First-principles data

When substitutional mercury on the gallium site (Hg_Ga) in GaAs (charge -1, atom: As with 3 Ga at 2.41 Å and 1 Hg at 2.59 Å, 2.6 Å from the defect) is calculated with HSE06 ΔSCF on r²SCAN geometries (remark: such values missed their lab check; one k-point can split like atoms by about 0.3 eV), the As 3d core-level shift (CLS) referenced to the ideal bulk crystal is -0.56 eV.